DFT results

According to PBEsol at r2SCAN's lattice, N on O's site next to interstitial H in MgO (Fm-3m) (charge +1, Cs but nearly C3v symmetry) has a d(H–N) at the defect of 1.035 Å and a H···A distance (A = nearest acceptor faced by the defect H, here O) of 2.16 Å.
At the LDA level, Ca-Ti co-doped wurtzite AlN with 16.7% Ca and 16.7% Ti on the cation sites (ε = -3% (biaxial), (0001) film, Al32Ca8Ti8N48 SQS supercell, collective wurtzite-to-wurtzite inversion via the layered-hexagonal geometry) (remark: not checked against measurements) shows an energy barrier for polarization reversal of 511.1 meV per formula unit, a reaction energy of polarization switching, E_final − E_initial, without dopant rearrangement of -6.2 meV per formula unit and a spontaneous polarization Ps (half the switched charge along c) of 135.7 μC/cm2.
At the RPBE//rev-vdW-DF2 level, Al(CH3)2 adsorbed on Al-terminated RuAl(100) precovered with 6.5 CH3 per nm² (1.07 nm² cell) (remark: the same calculation in rev-vdW-DF2 missed its lab check on clean surfaces; the layer rearranges into a higher form than its reference, and a lower one may exist; an adsorbed state may be short-lived) shows an E_form (ref. Al(s), CH4(g), H2(g)) of 2.88 eV and a shift in adsorption energy vs. the clean surface (positive if weaker) of 1.42 eV.
At the rev-vdW-DF2 with spin-orbit coupling level, a bilayer of PtSSe (S-Pt-Se from the bottom) on PtS2 in AbC BaC stacking (sites lettered from the bottom, anions in capitals, strained to a common lattice) (remark: not checked against measurements) shows a calculated bandgap of 0.76 eV.
At the r2SCAN+rVV10 level, the reaction Si3H8(g) → Si3H7* + H* (dissociative adsorption) at the two atoms of one dimer (bare Si and bare Si) on otherwise Cl-covered Si(001)-2×1 (2.36 nm² cell) shows a zero-point correction to the barrier height measured from the adsorbed reactants of -0.02 eV, a zero-point energy of the transition state relative to that of the isolated reactants of 0.01 eV, a zero-point energy correction to the adsorption energy before reaction of 0.03 eV and a zero-point correction to the reaction energy from the separated reactants to the product of 0.05 eV.
According to r2SCAN, the (In_{Zn} + N_{Se}) complex in cubic zinc selenide (charge 0, atom: In with 1 N at 2.12 Å and 3 Se at 2.64 to 2.65 Å, part of the defect) has a ground-state Bader charge of In of 1.26 e.
According to ωB97M-V//ωB97X-D3(BJ), the gas-phase ligand exchange Rh(C2H4)2(acac) + SiH2Cl2 → Rh(C2H4)2Cl + SiH2ClOC(CH3)(CHC(CH3)(O)) (acac: acetylacetonate) has an Eckart tunneling correction factor for the highest transition state at 100 °C of 1, an Eckart tunneling correction factor for the highest transition state at 200 °C of 1, an Eckart tunneling correction factor for the highest transition state at 300 °C of 1 and an Eckart tunneling correction factor for the highest transition state at 400 °C of 1.
According to harmonic transition-state theory on rev-vdW-DF2, the reaction Co(acac)* + H* → Co* + Hacac* on Co/Si-terminated CoSi2(110) (Hacac: acetylacetone (enol), acac: acetylacetonate) (remark: this method missed its lab check on barriers; the saddle is only one stage's, and another may be higher; DFT didn't follow the whole path) has a log10 of the forward reaction rate per site in s⁻¹ at unit coverages and 200 °C of -1.1, a log10 of the forward reaction rate per site in s⁻¹ at unit coverages and 300 °C of 1.4, a log10 of the forward reaction rate per site in s⁻¹ at unit coverages and 400 °C of 3.2 and a log10 of the site-normalized backward rate constant in s⁻¹ at unit coverages, 300 °C of 0.3.